First-principles data

DFT (PBE) run on ordered LiGa0.5Al0.5O2 [C222_1], -1% equibiaxial strain in (001) finished: distance from lithium to the furthest atom in its first coordination sphere = 2.051 Å, (001) out-of-plane strain = 0.841 %
DFT (PBEsol) run on LiSr2Ge3 [Pnnm], -2% uniaxial strain along [010] finished: distance from lithium to the furthest atom in its first coordination sphere = 2.890 Å, mean lateral strain ε_lat = 0.368 %
DFT (PBEsol) run on LiFePO4 [Pnma], -1% biaxial strain in the (001) plane finished: distance from lithium to the furthest atom in its first coordination sphere = 2.185 Å, (001) out-of-plane strain = 0.675 %
DFT (PBEsol) run on Li4TeO5 [P-1], -1.5% equibiaxial strain in (010) finished: distance from lithium to the furthest atom in its first coordination sphere = 2.479 Å, (010) out-of-plane strain = 1.199 %
DFT (PBE) run on LiCoF4 [P2_1/c], +1% [100] uniaxial strain (remark: not the ground state) finished: distance from lithium to the furthest atom in its first coordination sphere = 2.095 Å, mean lateral strain ε_lat = -0.280 %
DFT (PBE) run on Na7LiB4O10 [P1], -1% biaxial strain in the (001) plane finished: distance from lithium to the furthest atom in its first coordination sphere = 2.222 Å, (001) out-of-plane strain = 0.943 %
r2SCAN meta-GGA run on Li5PS4Cl2 [Amm2], uniaxial [010] strain of +1.5%, laterally clamped (remark: doubtful) finished: distance from lithium to the furthest atom in its first coordination sphere = 2.715 Å